Relaxed structures from a DFT study of an As vacancy near the interface of HfO2 on GaAs(110)

They can include metastable forms and reference structures, such as a clean host or a free molecule. Learned potentials proposed many of the starting structures, and made any amorphous part.

A periodic cell (As47Ga48H4Hf39O78, charge +3), relaxed in r2SCAN:
216
Lattice="11.3358 0 0 0 12.0234 0 -0.0142 0.5917 27.5038" pbc="T T T"
Ga 8.191 2.262 0.107
As 1.259 0.109 0.304
As 6.893 4.368 0.294
Ga 2.838 2.046 0.434
As 1.331 4.034 0.449
Ga 8.687 10.376 0.487
Ga 8.495 6.16 0.633
As 7.339 8.316 0.649
Ga 2.664 10.156 0.578
As 1.306 8.08 0.735
Ga 2.628 6.024 0.813
Ga 5.844 0.179 2.188
As 9.815 2.17 2.182
Ga 0.015 0.225 2.388
As 4.306 2.112 2.414
Ga 5.656 4.168 2.412
As 4.319 10.235 2.367
Ga 11.3 4.079 2.454
As 4.326 6.201 2.513
Ga 5.702 8.232 2.489
As 9.955 6.134 2.56
As 9.962 10.248 2.556
Ga 11.248 8.196 2.692
As 7.084 0.161 4.342
Ga 8.51 2.15 4.269
As 1.441 0.202 4.409
Ga 2.923 2.147 4.427
As 1.478 4.144 4.405
As 7.083 4.14 4.421
Ga 2.869 10.228 4.374
Ga 8.474 6.144 4.485
Ga 2.859 6.183 4.481
As 1.473 8.2 4.545
As 7.113 8.184 4.484
Ga 8.494 10.212 4.489
Ga 5.686 0.152 6.341
As 9.934 2.167 6.303
Ga 0.019 0.173 6.405
Ga 0.025 4.161 6.362
Ga 5.687 4.16 6.43
Ga 5.681 8.192 6.446
As 4.264 10.189 6.4
As 4.287 2.157 6.465
As 4.287 6.17 6.491
As 9.952 6.171 6.45
Ga 0.023 8.188 6.501
As 9.951 10.187 6.474
Ga 8.482 2.141 8.261
As 7.116 12.143 8.343
Ga 2.849 2.115 8.431
As 1.502 4.173 8.391
As 7.103 4.164 8.445
Ga 8.505 6.18 8.41
As 7.109 8.193 8.449
Ga 2.874 10.205 8.406
As 1.427 12.175 8.444
Ga 2.868 6.214 8.482
As 1.466 8.192 8.491
Ga 8.577 10.168 8.487
Ga 11.068 4.164 9.974
As 9.928 2.09 10.266
Ga 5.739 12.168 10.344
As 4.286 2.163 10.434
Ga 5.683 8.247 10.425
As 4.236 10.21 10.433
Ga 5.692 4.172 10.458
As 4.281 6.177 10.522
As 9.928 6.21 10.452
Ga 0.116 8.144 10.505
As 10.032 10.144 10.514
Ga 0.098 12.162 10.492
Ga 8.538 2.282 12.242
As 7.313 12.195 12.238
Ga 8.368 6.227 12.332
As 7.05 8.264 12.419
As 7.084 4.181 12.456
Ga 2.824 10.145 12.461
Ga 8.625 10.142 12.501
Ga 3.288 1.693 12.574
As 1.464 8.08 12.604
As 1.427 12.153 12.628
Ga 3.32 6.495 12.75
H 0.15 2.683 12.852
As 10.391 2.475 13.865
Ga 5.724 12.038 13.975
As 9.501 6.516 14.42
As 4.18 10.191 14.422
Ga 5.754 8.287 14.512
Ga 11.21 8.291 14.477
As 4.4 2.067 14.634
Ga 5.847 4.117 14.573
As 9.812 10.278 14.685
Ga 11.181 12.283 14.652
As 4.453 6.154 14.835
Ga 10.761 4.584 15.018
O 1.098 5.208 15.315
O 6.491 11.696 15.64
H 6.704 8.496 15.72
O 7.168 4.045 16.081
O 0.383 8.087 16.35
O 0.07 0.77 16.51
O 9.82 4.096 16.715
Hf 8.352 5.674 16.71
Hf 4.333 11.888 16.671
Hf 1.598 6.32 16.821
O 8.638 7.909 17.25
O 6.509 6.292 17.42
Hf 10.219 9.097 17.398
Hf 7.239 11.639 17.43
O 5.758 1.148 17.549
O 3.043 1.193 17.455
O 2.723 10.742 17.51
O 8.485 1.544 17.565
Hf 10.422 2.367 17.6
O 3.241 7.505 17.603
Hf 6.745 2.816 17.701
O 2.868 4.932 17.659
O 5.007 3.805 17.802
O 5.38 10.507 17.803
O 9.021 10.769 17.8
Hf 4.626 5.95 18.036
O 0.344 5.672 18.11
Hf 1.278 12.192 18.096
O 1.069 2.484 18.204
Hf 3.139 3.039 18.398
Hf 3.7 9.283 18.523
O 8.721 5.834 18.674
O 0.065 10.403 18.716
Hf 7.4 7.55 18.943
O 10.799 0.931 19.127
O 10.521 7.952 19.106
O 5.267 7.759 19.23
O 7.285 11.843 19.499
O 10.358 3.482 19.598
O 7.123 3.226 19.663
Hf 10.549 5.939 19.659
Hf 9.356 11.689 19.679
O 7.655 9.305 19.794
O 2.147 9.047 19.882
O 1.92 0.711 19.986
O 4.316 2.18 20.028
O 4.923 5.234 19.976
O 2.201 3.782 20.052
O 4.196 10.369 20.237
Hf 0.671 2.429 20.449
Hf 0.16 9.112 20.426
Hf 6.272 10.496 20.648
O 7.258 6.827 20.827
Hf 8.754 3.407 20.945
O 8.954 1.264 20.988
Hf 5.497 3.462 21.013
O 0.654 6.439 21.049
O 10.148 10.577 21.13
O 9.405 5.288 21.229
Hf 3.476 0.613 21.261
Hf 5.254 6.791 21.291
O 3.288 7.069 21.457
Hf 2.236 5.189 21.576
O 5.42 12.136 21.594
O 10.023 8.037 21.738
Hf 3.124 9.171 21.774
O 5.301 8.827 21.875
O 0.156 1.292 22.095
O 0.839 3.717 22.107
O 7.206 4.35 22.116
O 4.085 4.308 22.25
O 1.139 8.922 22.268
O 7.526 10.85 22.323
O 2.882 1.9 22.588
Hf 8.182 6.277 22.605
O 3.053 11.078 22.577
O 5.909 2.33 22.725
Hf 9.19 9.58 22.794
Hf 9.661 0.91 22.905
O 9.305 3.006 22.863
Hf 0.188 7.258 23.117
O 5.871 6.508 23.196
O 1.759 5.89 23.396
O 7.736 8.268 23.364
Hf 6.242 12.281 23.404
O 9.985 6.046 23.634
Hf 0.927 2.441 23.761
O 10.016 11.155 23.833
Hf 5.793 8.657 23.929
O 3.53 8.816 23.94
Hf 4.208 3.054 23.99
Hf 7.585 3.193 24.031
O 7.892 1.143 24.052
O 10.251 8.603 24.229
O 5.528 10.612 24.296
O 4.58 0.967 24.495
O 7.801 5.333 24.496
O 10.706 1.463 24.631
Hf 3.4 11.399 24.576
O 1.712 12.46 24.672
O 3.995 5.053 24.796
O 2.409 3.224 24.855
O 0.17 4.23 24.912
O 5.908 3.54 25.035
Hf 5.805 5.692 25.223
O 0.886 7.279 25.195
Hf 2.024 5.261 25.314
O 0.966 9.883 25.35
Hf 9.803 5.089 25.402
Hf 11.307 11.676 25.421
O 5.664 7.632 25.578
Hf 2.562 8.542 25.682
O 8.801 3.368 25.791
Hf 10.738 8.581 26.133
O 3.428 10.317 26.321
O 3.116 6.771 26.442
O 9.742 6.784 26.59
O 10.019 10.438 26.63
H 3.889 2.625 26.793
H 6.418 8.874 26.962
As 7.026 0.697 27.496

A periodic cell (As47Ga48H4Hf39O78, charge +2, net moment 1 μB), relaxed in r2SCAN:
216
Lattice="11.3358 0 0 0 12.0234 0 -0.0142 0.5917 27.5038" pbc="T T T"
As 7.042 0.114 -0.002
Ga 8.194 2.272 0.107
As 1.257 0.116 0.305
As 6.893 4.378 0.29
Ga 2.837 2.055 0.438
As 1.329 4.044 0.448
Ga 8.689 10.382 0.49
Ga 8.498 6.167 0.634
Ga 2.663 10.162 0.577
As 1.302 8.088 0.732
As 7.338 8.323 0.652
Ga 2.628 6.033 0.811
Ga 5.845 0.189 2.198
As 9.815 2.18 2.191
Ga 0.018 0.234 2.396
As 4.303 2.122 2.42
Ga 5.657 4.178 2.414
As 4.316 10.244 2.373
Ga 11.304 4.088 2.462
As 4.323 6.211 2.513
Ga 5.701 8.242 2.499
As 9.954 6.143 2.563
As 9.963 10.257 2.561
Ga 11.252 8.205 2.7
Ga 8.511 2.16 4.285
As 1.439 0.213 4.42
As 7.083 0.172 4.352
Ga 2.923 2.159 4.441
As 1.475 4.156 4.416
As 7.081 4.15 4.424
Ga 2.871 10.239 4.391
Ga 2.861 6.194 4.492
Ga 8.473 6.155 4.494
As 7.11 8.196 4.494
Ga 8.497 10.223 4.501
As 1.472 8.211 4.556
As 9.932 2.179 6.321
Ga 0.019 0.184 6.426
Ga 5.689 0.167 6.36
Ga 0.024 4.175 6.383
Ga 5.687 4.174 6.441
As 4.262 10.203 6.419
As 4.283 2.17 6.479
As 4.286 6.184 6.497
As 9.947 6.185 6.458
Ga 0.025 8.198 6.523
Ga 5.683 8.204 6.466
As 9.95 10.198 6.487
Ga 8.489 2.166 8.295
As 1.503 4.194 8.397
Ga 8.501 6.2 8.423
Ga 2.854 10.205 8.424
As 7.115 12.164 8.362
Ga 2.842 2.132 8.455
As 7.103 4.182 8.453
Ga 2.895 6.222 8.514
As 1.457 8.188 8.514
As 7.096 8.21 8.478
Ga 8.572 10.18 8.505
As 1.419 12.187 8.465
Ga 11.115 4.207 10.037
As 9.959 2.134 10.298
Ga 5.694 12.166 10.344
As 4.278 2.18 10.448
Ga 5.651 4.214 10.441
As 9.921 6.234 10.46
Ga 5.637 8.234 10.455
As 4.2 10.215 10.457
As 10.029 10.155 10.528
Ga 0.086 12.182 10.525
As 4.242 6.195 10.567
Ga 0.125 8.159 10.56
Ga 8.486 2.272 12.199
As 7.284 12.176 12.211
Ga 8.342 6.217 12.328
As 7.045 4.181 12.45
As 7.021 8.252 12.44
Ga 8.6 10.126 12.504
Ga 2.779 10.164 12.495
Ga 3.198 1.898 12.595
As 1.5 8.039 12.618
As 1.417 12.247 12.646
Ga 3.014 6.005 12.775
Ga 5.713 12.057 13.966
As 10.015 2.313 14.116
As 9.515 6.462 14.4
Ga 11.209 8.258 14.434
As 4.175 10.207 14.425
Ga 5.707 8.255 14.529
As 4.414 2.069 14.639
Ga 5.822 4.137 14.598
Ga 11.173 12.24 14.63
As 9.809 10.235 14.682
As 4.417 6.147 14.846
Ga 10.763 4.511 14.964
H 8.916 2.219 15.154
O 1.086 5.126 15.32
O 6.516 11.708 15.623
H 6.657 8.516 15.736
O 7.185 4.028 16.099
O 0.382 8.057 16.329
O 0.094 0.746 16.502
Hf 8.375 5.652 16.707
Hf 4.326 11.891 16.655
O 9.848 4.119 16.75
Hf 1.604 6.297 16.782
O 8.65 7.899 17.237
O 6.531 6.279 17.426
Hf 10.229 9.086 17.37
Hf 7.217 11.594 17.422
O 5.763 1.126 17.55
O 3.045 1.188 17.458
O 2.726 10.738 17.504
O 8.496 1.535 17.61
Hf 10.427 2.349 17.565
O 3.232 7.499 17.593
Hf 6.749 2.796 17.705
O 2.869 4.919 17.651
O 5.013 3.79 17.807
O 5.381 10.491 17.781
O 9.018 10.757 17.795
Hf 4.628 5.946 17.988
O 0.378 5.689 18.118
Hf 1.283 12.184 18.089
O 1.069 2.485 18.196
Hf 3.14 3.039 18.39
Hf 3.7 9.273 18.508
O 8.734 5.837 18.681
O 0.071 10.402 18.699
Hf 7.407 7.539 18.925
O 10.806 0.937 19.119
O 10.526 7.952 19.098
O 5.263 7.75 19.213
O 7.28 11.841 19.497
O 10.367 3.493 19.602
Hf 10.559 5.933 19.647
O 7.124 3.229 19.666
Hf 9.349 11.704 19.653
O 7.636 9.3 19.778
O 2.147 9.048 19.874
O 1.921 0.712 19.985
O 4.319 2.179 20.031
O 2.203 3.781 20.049
O 4.917 5.231 19.965
O 4.198 10.368 20.222
Hf 0.67 2.433 20.434
Hf 0.156 9.121 20.408
Hf 6.271 10.495 20.642
O 7.258 6.83 20.818
Hf 8.759 3.415 20.935
O 8.953 1.273 20.98
Hf 5.497 3.47 21.001
O 0.652 6.438 21.054
O 10.136 10.585 21.109
O 9.408 5.296 21.229
Hf 3.475 0.618 21.256
Hf 5.252 6.793 21.264
O 3.286 7.072 21.454
Hf 2.238 5.191 21.569
O 5.417 12.134 21.593
O 10.023 8.046 21.73
Hf 3.121 9.174 21.76
O 5.297 8.831 21.866
O 0.158 1.295 22.087
O 0.843 3.719 22.103
O 7.207 4.353 22.113
O 4.082 4.306 22.249
O 1.135 8.929 22.256
O 7.524 10.852 22.32
O 2.882 1.9 22.591
Hf 8.18 6.281 22.592
O 3.052 11.079 22.57
O 5.91 2.333 22.721
Hf 9.191 9.587 22.782
Hf 9.663 0.916 22.891
O 9.308 3.01 22.857
Hf 0.189 7.264 23.105
O 5.868 6.513 23.181
O 1.761 5.895 23.392
O 7.736 8.274 23.355
Hf 6.243 12.284 23.398
O 9.985 6.057 23.631
Hf 0.93 2.445 23.751
O 10.021 11.161 23.821
Hf 5.792 8.658 23.914
O 3.527 8.823 23.936
O 7.894 1.146 24.045
Hf 4.209 3.057 23.984
Hf 7.585 3.197 24.02
O 10.249 8.611 24.221
O 5.528 10.613 24.29
O 4.581 0.968 24.493
O 7.801 5.337 24.487
O 10.708 1.468 24.624
Hf 3.402 11.399 24.568
O 1.713 12.46 24.669
O 3.995 5.057 24.794
O 2.409 3.228 24.851
O 0.17 4.237 24.908
O 5.91 3.545 25.029
Hf 5.807 5.697 25.209
O 0.885 7.286 25.189
Hf 2.023 5.266 25.308
O 0.964 9.888 25.345
Hf 9.802 5.096 25.394
Hf 11.306 11.683 25.414
O 5.669 7.637 25.567
Hf 2.56 8.548 25.677
O 8.8 3.375 25.787
Hf 10.736 8.588 26.124
O 3.425 10.323 26.317
O 3.114 6.778 26.438
O 9.741 6.791 26.584
O 10.016 10.445 26.623
H 3.886 2.634 26.795
H 6.419 8.882 26.963

A periodic cell (As47Ga48H4Hf39O78, charge -2, net moment 1 μB), relaxed in r2SCAN:
216
Lattice="11.3358 0 0 0 12.0234 0 -0.0142 0.5917 27.5038" pbc="T T T"
As 7.056 0.113 -0.002
Ga 8.213 2.28 0.092
As 1.25 0.106 0.307
As 6.896 4.38 0.276
Ga 2.836 2.046 0.434
As 1.33 4.04 0.416
Ga 8.699 10.375 0.487
Ga 8.51 6.16 0.633
Ga 2.657 10.151 0.573
As 1.282 8.082 0.712
As 7.344 8.316 0.656
Ga 2.624 6.034 0.781
Ga 5.85 0.174 2.205
As 9.816 2.164 2.197
Ga 0.025 0.219 2.412
As 4.301 2.106 2.417
Ga 11.317 4.071 2.445
Ga 5.669 4.163 2.409
As 4.31 10.229 2.375
As 4.322 6.196 2.479
Ga 5.704 8.228 2.513
As 9.957 6.127 2.567
As 9.964 10.239 2.563
Ga 11.263 8.189 2.707
Ga 8.521 2.128 4.32
As 7.081 0.142 4.355
As 1.432 0.185 4.441
As 1.465 4.129 4.39
As 7.089 4.124 4.413
Ga 2.878 10.216 4.424
Ga 2.924 2.136 4.455
Ga 8.481 6.136 4.523
Ga 2.863 6.161 4.466
As 7.105 8.175 4.509
Ga 8.505 10.195 4.522
As 1.472 8.184 4.567
Ga 5.706 0.143 6.397
As 9.923 2.138 6.359
Ga 0.018 4.135 6.378
Ga 5.705 4.135 6.449
As 4.295 6.146 6.443
Ga 0.015 0.145 6.479
As 4.284 2.137 6.479
As 9.93 6.148 6.488
Ga 5.681 8.171 6.508
As 9.934 10.148 6.516
As 4.26 10.179 6.454
Ga 0.024 8.152 6.561
As 1.42 4.145 8.344
Ga 8.561 2.158 8.433
As 7.12 4.14 8.446
Ga 2.89 6.104 8.445
As 7.15 12.145 8.38
Ga 2.829 2.14 8.469
Ga 8.518 6.164 8.52
As 1.459 8.113 8.534
As 7.036 8.136 8.549
Ga 2.824 10.156 8.478
As 1.412 12.162 8.502
Ga 8.537 10.113 8.56
Ga 5.688 12.092 10.344
As 4.276 2.082 10.449
As 10.047 2.242 10.412
Ga 5.622 4.146 10.401
Ga 0.175 4.254 10.468
As 9.918 6.149 10.519
Ga 5.505 8.055 10.548
As 4.176 10.141 10.509
As 10.034 10.127 10.542
As 4.058 5.993 10.562
Ga 0.089 8.074 10.6
Ga 0.037 12.207 10.577
Ga 2.082 4.494 11.993
As 7.299 12.186 12.182
Ga 8.554 2.29 12.342
As 7.049 4.187 12.391
As 7.034 8.174 12.457
Ga 8.549 10.096 12.499
Ga 2.702 10.198 12.55
Ga 3 2.176 12.59
Ga 8.464 6.176 12.55
As 1.441 8.09 12.683
As 1.39 12.29 12.661
Ga 2.607 6.035 13.755
Ga 5.702 12.093 13.917
Ga 11.04 8.086 14.432
As 4.177 10.243 14.434
As 9.694 2.213 14.536
Ga 5.813 4.148 14.51
As 9.823 5.994 14.498
Ga 11.031 12.219 14.548
As 4.415 2.074 14.571
Ga 5.812 8.368 14.568
As 9.75 10.157 14.666
H 8.505 1.398 15.03
As 4.662 6.241 15.026
O 1.468 5.747 15.187
O 6.495 11.713 15.597
H 6.749 8.722 15.763
O 7.091 4.108 15.963
O 0.399 8.173 16.348
O 0.109 0.657 16.479
Hf 4.383 11.999 16.609
Hf 8.391 5.603 16.729
Hf 1.509 6.459 16.908
O 8.673 7.955 17.256
Hf 10.234 9.128 17.337
O 9.018 3.805 17.44
Hf 7.233 11.636 17.383
O 5.866 1.222 17.486
O 3.09 1.261 17.456
Hf 10.383 2.325 17.458
O 6.589 6.302 17.464
O 2.743 10.815 17.48
Hf 6.949 2.9 17.632
O 3.192 7.575 17.639
O 8.537 1.313 17.705
O 2.854 4.992 17.667
O 5.088 3.828 17.83
O 5.38 10.555 17.786
O 8.979 10.708 17.828
O 0.103 5.508 17.902
Hf 4.635 5.998 17.887
Hf 1.303 12.249 18.035
O 1.061 2.534 18.134
Hf 3.196 3.107 18.346
Hf 3.717 9.37 18.475
O 0.048 10.507 18.712
O 8.749 6.006 18.773
Hf 7.441 7.591 18.909
O 10.724 7.958 19.038
O 10.815 1.039 19.083
O 5.266 7.795 19.199
O 7.268 11.839 19.503
Hf 10.57 5.904 19.61
Hf 9.355 11.781 19.567
O 7.15 3.261 19.676
O 10.469 3.605 19.767
O 2.153 9.133 19.866
O 7.675 9.3 19.897
O 1.929 0.734 19.974
O 4.328 2.19 20.041
O 2.236 3.808 20.02
O 4.891 5.248 19.991
O 4.2 10.436 20.216
Hf 0.707 2.466 20.397
Hf 0.156 9.212 20.366
Hf 6.291 10.529 20.635
O 7.239 6.856 20.825
Hf 8.786 3.458 20.923
O 8.947 1.321 20.96
Hf 5.517 3.499 20.955
O 0.671 6.391 21.037
O 10.111 10.673 21.087
Hf 3.491 0.623 21.22
O 9.388 5.363 21.239
Hf 5.25 6.844 21.201
O 3.28 7.108 21.453
Hf 2.286 5.192 21.55
O 5.424 12.152 21.619
O 10.055 8.101 21.67
Hf 3.119 9.204 21.731
O 5.278 8.873 21.864
O 0.167 1.317 22.065
O 0.936 3.716 22.12
O 7.213 4.369 22.127
O 1.139 8.951 22.236
O 4.087 4.278 22.264
O 7.529 10.895 22.344
O 2.906 1.868 22.607
Hf 8.156 6.298 22.57
O 3.053 11.092 22.567
O 5.936 2.346 22.726
Hf 9.191 9.62 22.725
Hf 9.673 0.932 22.842
O 9.327 3.032 22.854
Hf 0.195 7.272 23.037
O 5.85 6.538 23.157
O 7.735 8.306 23.328
O 1.782 5.929 23.374
Hf 6.262 12.302 23.405
O 9.981 6.096 23.618
Hf 0.964 2.43 23.726
O 10.032 11.177 23.794
Hf 5.795 8.671 23.89
O 3.526 8.852 23.938
O 7.92 1.166 24.041
Hf 4.226 3.055 23.97
Hf 7.587 3.209 23.987
O 10.242 8.633 24.174
O 5.537 10.624 24.298
O 4.598 0.975 24.513
O 7.803 5.352 24.48
O 10.722 1.476 24.601
Hf 3.422 11.403 24.552
O 1.72 12.453 24.672
O 2.422 3.233 24.846
O 4.002 5.062 24.787
O 0.18 4.251 24.879
O 5.922 3.559 25.026
Hf 5.814 5.712 25.172
O 0.87 7.301 25.158
Hf 2.026 5.272 25.271
O 0.949 9.896 25.33
Hf 9.811 5.108 25.361
Hf 11.297 11.697 25.389
O 5.687 7.648 25.552
Hf 2.54 8.56 25.652
O 8.815 3.392 25.78
Hf 10.721 8.593 26.07
O 3.412 10.328 26.309
O 3.104 6.793 26.408
O 9.738 6.795 26.565
O 10.003 10.451 26.597
H 3.883 2.61 26.789
H 6.427 8.866 26.965

A periodic cell (As47Ga48H4Hf39O78, charge -1), relaxed in r2SCAN:
216
Lattice="11.3358 0 0 0 12.0234 0 -0.0142 0.5917 27.5038" pbc="T T T"
Ga 8.205 2.285 0.105
As 1.235 0.119 0.298
As 6.888 4.383 0.283
Ga 2.813 2.062 0.433
As 1.298 4.052 0.418
Ga 8.682 10.388 0.47
Ga 8.486 6.179 0.619
As 7.321 8.337 0.641
Ga 2.638 10.159 0.566
As 1.268 8.09 0.708
Ga 2.604 6.04 0.777
Ga 5.826 0.207 2.197
As 9.797 2.192 2.205
Ga 0.004 0.249 2.398
As 4.275 2.139 2.417
Ga 11.285 4.106 2.443
Ga 5.646 4.19 2.405
As 4.288 10.263 2.365
As 4.306 6.226 2.461
Ga 5.681 8.264 2.492
As 9.943 10.273 2.547
As 9.929 6.163 2.557
Ga 11.238 8.222 2.689
Ga 8.495 2.174 4.321
As 1.404 0.235 4.429
As 7.054 0.194 4.353
Ga 2.89 2.187 4.442
As 1.437 4.181 4.384
As 7.065 4.167 4.411
Ga 2.836 6.213 4.43
Ga 2.852 10.27 4.404
Ga 8.451 6.182 4.503
As 1.447 8.236 4.547
As 7.085 8.226 4.486
Ga 8.478 10.248 4.497
Ga 5.681 0.224 6.392
As 9.896 2.204 6.367
Ga 5.674 4.19 6.437
Ga 11.321 4.2 6.363
As 4.285 6.215 6.389
As 4.24 10.253 6.431
Ga 11.319 0.208 6.456
As 4.246 2.204 6.473
As 9.897 6.21 6.469
Ga 5.653 8.249 6.469
Ga 11.322 8.22 6.525
As 9.899 10.22 6.494
As 1.397 4.23 8.329
Ga 2.86 6.197 8.35
As 7.118 0.24 8.391
Ga 2.766 2.206 8.438
Ga 2.799 10.215 8.437
As 1.381 0.194 8.482
Ga 8.575 2.265 8.466
As 7.072 4.21 8.452
Ga 8.46 6.237 8.475
As 1.411 8.191 8.498
As 7.019 8.23 8.5
Ga 8.489 10.221 8.521
As 4.213 2.188 10.439
Ga 5.606 4.22 10.436
As 4.114 6.146 10.429
Ga 5.665 12.181 10.357
Ga 0.013 0.271 10.546
As 10.104 2.386 10.457
Ga 0.19 4.489 10.455
As 9.832 6.269 10.468
Ga 5.546 8.192 10.505
Ga 11.304 8.22 10.515
As 4.162 10.216 10.466
As 9.95 10.258 10.509
Ga 2.065 5.509 11.757
As 7.282 12.243 12.2
Ga 8.581 2.333 12.366
As 7.06 4.225 12.392
Ga 8.457 6.231 12.546
As 1.37 7.975 12.516
As 7.013 8.216 12.459
Ga 2.69 10.077 12.48
Ga 8.529 10.14 12.511
Ga 3.166 1.787 12.59
As 1.345 12.188 12.657
Ga 5.681 12.058 13.925
Ga 2.782 5.473 13.993
Ga 11.065 7.986 14.394
As 4.122 10.221 14.407
Ga 5.892 4.149 14.527
As 9.821 5.925 14.475
As 4.39 2.114 14.609
As 9.683 2.19 14.57
Ga 5.774 8.379 14.559
As 9.813 10.088 14.632
Ga 11.017 12.194 14.602
H 8.491 1.368 15.043
As 4.742 6.197 15.133
O 1.483 5.507 15.258
O 6.45 11.662 15.597
H 6.706 8.694 15.771
O 7.135 4.05 15.976
O 0.408 8.078 16.31
O 0.125 0.634 16.491
Hf 4.386 11.932 16.637
Hf 8.419 5.576 16.761
Hf 1.527 6.381 16.926
O 8.694 7.909 17.254
Hf 10.263 9.075 17.329
Hf 7.25 11.605 17.379
O 3.11 1.213 17.467
O 5.879 1.187 17.472
Hf 10.406 2.308 17.505
O 9.035 3.779 17.477
O 6.625 6.241 17.512
O 2.759 10.764 17.492
O 8.554 1.275 17.713
Hf 6.965 2.862 17.655
O 2.88 4.951 17.71
O 3.198 7.522 17.658
O 5.107 3.784 17.841
O 5.39 10.513 17.789
O 8.99 10.658 17.808
O 0.126 5.455 17.926
Hf 4.662 5.955 17.939
Hf 1.317 12.206 18.051
O 1.086 2.492 18.152
Hf 3.219 3.056 18.375
Hf 3.729 9.314 18.498
O 0.064 10.46 18.696
O 8.784 5.989 18.796
Hf 7.467 7.564 18.934
O 10.763 7.915 19.026
O 10.833 0.991 19.095
O 5.288 7.765 19.209
O 7.272 11.794 19.483
Hf 10.595 5.868 19.637
Hf 9.363 11.736 19.563
O 7.163 3.222 19.694
O 10.485 3.554 19.767
O 2.169 9.098 19.875
O 7.707 9.274 19.921
O 1.948 0.695 19.983
O 2.257 3.767 20.043
O 4.919 5.213 20.012
O 4.349 2.156 20.051
O 4.22 10.394 20.227
Hf 0.728 2.428 20.42
Hf 0.173 9.172 20.368
Hf 6.305 10.496 20.652
O 7.257 6.822 20.837
Hf 8.801 3.42 20.934
O 8.957 1.277 20.956
Hf 5.537 3.462 20.982
O 0.695 6.366 21.047
O 10.132 10.634 21.078
Hf 3.507 0.593 21.237
Hf 5.269 6.809 21.229
O 9.412 5.32 21.252
O 3.299 7.076 21.458
Hf 2.303 5.16 21.567
O 5.442 12.122 21.627
O 10.072 8.063 21.663
Hf 3.135 9.172 21.747
O 5.298 8.841 21.875
O 0.178 1.286 22.077
O 0.941 3.691 22.13
O 7.23 4.338 22.139
O 1.153 8.921 22.239
O 4.105 4.254 22.281
O 7.547 10.872 22.351
O 2.919 1.845 22.612
Hf 8.175 6.264 22.586
O 3.067 11.064 22.576
O 5.948 2.316 22.742
Hf 9.204 9.587 22.717
Hf 9.678 0.897 22.843
O 9.336 2.994 22.858
Hf 0.208 7.246 23.046
O 5.868 6.507 23.173
O 7.749 8.276 23.329
O 1.798 5.905 23.386
Hf 6.274 12.275 23.419
O 9.996 6.067 23.628
Hf 0.964 2.408 23.742
O 10.044 11.145 23.788
Hf 5.812 8.646 23.905
O 3.539 8.82 23.943
Hf 4.236 3.03 23.989
Hf 7.605 3.181 24.006
O 7.932 1.136 24.054
O 10.252 8.607 24.167
O 5.546 10.598 24.308
O 4.609 0.953 24.526
O 7.82 5.325 24.493
O 10.72 1.451 24.605
Hf 3.425 11.39 24.561
O 1.724 12.438 24.677
O 4.013 5.036 24.809
O 2.429 3.211 24.853
O 0.188 4.225 24.886
O 5.937 3.534 25.036
Hf 5.827 5.686 25.188
O 0.871 7.281 25.165
Hf 2.034 5.251 25.281
O 0.95 9.878 25.326
Hf 9.826 5.093 25.381
Hf 11.297 11.678 25.389
O 5.701 7.622 25.562
Hf 2.539 8.544 25.651
O 8.828 3.376 25.798
Hf 10.718 8.582 26.068
O 3.408 10.316 26.313
O 3.104 6.782 26.414
O 9.727 6.795 26.567
O 9.995 10.441 26.592
H 3.875 2.633 26.802
H 6.401 8.903 26.953
As 7.022 0.723 27.499
